Simulation summary

Q: What does GGA-PBEsol give for the (001) surface of tetrarooseveltite (bismuth(III) arsenate) (5.8 Å thick layer)?
A: The ionisation energy is 7.2 eV.